Simulation summary

Crystal & Symmetry & System & Functional & Remark & Result \\
\hline
Cs4RbCuSb2 & R-3m & +2% uniaxial strain along [1-100] & r2SCAN meta-GGA & doubtful & harmonic average of the effective mass of holes over crystal directions 0.956 m0 \\
CsGeO$_{6}$Br & P312 & - & r2SCAN meta-GGA & doubtful: two programs disagree under PBEsol & harmonic average of the effective mass of holes over crystal directions 7.831 m0 \\
As2 Br2 Mo1 W1 & No. 156 & biaxially strained by -2% in the (0001) plane & r2SCAN+rVV10 & - & harmonic average of the effective mass of holes over crystal directions 1.599 m0; energy relative to the unstrained structure 10.92 meV/atom; ⟨σ$_{∥}$⟩ (tension positive) -4.311 GPa \\
RbHg$_{2}$ScTe$_{4}$ & I222 & - & GLLB-SC & - & harmonic average of the effective mass of holes over crystal directions 1.364 m0 \\
Li$_{2}$SiSeO$_{6}$ & R3 & cell parameters taken from Li$_{2}$SiTeO$_{6}$ & r2SCAN meta-GGA & - & harmonic average of the effective mass of holes over crystal directions 3.031 m0; polycrystalline shear modulus in the Voigt-Reuss-Hill approximation 49.03 GPa; isotropic Young's modulus in the Voigt–Reuss–Hill (VRH) scheme 120.3 GPa; single-crystal elastic constant C11 287.3 GPa; single-crystal elastic constant C12 74.05 GPa \\
YSiO & R$\bar{3}$m & - & DFT-LDA & - & harmonic average of the effective mass of holes over crystal directions 0.714 m0; median ħω of optical transitions 3.491 eV \\
GaAl$_{7}$P$_{2}$As$_{6}$ & Pm & - & DFT (PBEsol) & - & harmonic average of the effective mass of holes over crystal directions 0.246 m0 \\
Rb$_{2}$CaSe$_{2}$O$_{8}$ & R$\bar{3}$m & -1.5% isotropic strain within the (0001) plane & GLLB-SC & - & harmonic average of the effective mass of holes over crystal directions 4.272 m0 \\
Ag$_{2}$GeS$_{3}$ & Cc & - & SOGGA & doubtful: the gap is so narrow that the bands may be inverted & harmonic average of the effective mass of holes over crystal directions 0.224 m0 \\
Mg2CdZnTe4 & Cm & -1.5% uniaxial strain along [001], other dimensions held & GLLB-SC & - & harmonic average of the effective mass of holes over crystal directions 0.415 m0 \\
LaSiO & R$\bar{3}$m & - & vdW-DF2 & - & harmonic average of the effective mass of holes over crystal directions 1.069 m0 \\
C$_{4}$H$_{15}$B$_{11}$Br$_{6}$Ge & P$\bar{1}$ & - & r2SCAN+rVV10 & doubtful & harmonic average of the effective mass of holes over crystal directions 2.276 m0 \\
C6Cl6 & P21/c & - & optB88-vdW & doubtful & harmonic average of the effective mass of holes over crystal directions 3.459 m0 \\
Zn$_{4}$SSe$_{2}$Te & I$\bar{4}$2m & - & r2SCAN meta-GGA & - & harmonic average of the effective mass of holes over crystal directions 0.335 m0 \\
C14H12Br4 & P-1 & at 0.5 GPa & rVV10 & - & harmonic average of the effective mass of holes over crystal directions 1.375 m0 \\
Tl$_{2}$SiS$_{3}$ & C2/m & - & SG4 & - & harmonic average of the effective mass of holes over crystal directions 0.584 m0 \\
SrAuO$_{2}$ & C2/m & - & r2SCAN meta-GGA & doubtful & harmonic average of the effective mass of holes over crystal directions 1.456 m0 \\
KAgO$_{2}$ & Pmmm & - & TPSS & - & harmonic average of the effective mass of holes over crystal directions 1.728 m0 \\
MgY$_{2}$HfO$_{6}$ & R$\bar{3}$ & - & r2SCAN meta-GGA & - & harmonic average of the effective mass of holes over crystal directions 1.273 m0; polycrystalline shear modulus in the Voigt-Reuss-Hill approximation 73.14 GPa; isotropic Young's modulus in the Voigt–Reuss–Hill (VRH) scheme 182.3 GPa; single-crystal elastic constant C11 330.1 GPa; single-crystal elastic constant C12 131.2 GPa \\
monoclinic silver carbonate & - & uniaxial [001] strain of +2% & DFT-LDA & doubtful & harmonic average of the effective mass of holes over crystal directions 1.282 m0 \\
InGaN$_{2}$ & P$\bar{3}$m1 & cell parameters taken from InAlN$_{2}$ & DFT (PBEsol) & - & harmonic average of the effective mass of holes over crystal directions 0.603 m0 \\
B$_{2}$PN & Pm & - & r2SCAN+rVV10 & - & harmonic average of the effective mass of holes over crystal directions 1.244 m0; energy relative to the ordered Amm2 structure 9.693 meV/atom \\
C$_{26}$H$_{10}$F$_{2}$N$_{4}$S$_{2}$ & P$\bar{1}$ & - & DFT-LDA & - & harmonic average of the effective mass of holes over crystal directions 3.096 m0 \\
carbon diselenide & R$\bar{3}$c & P = 1 GPa & rVV10 & - & harmonic average of the effective mass of holes over crystal directions 1.347 m0; median ħω of optical transitions 3.067 eV \\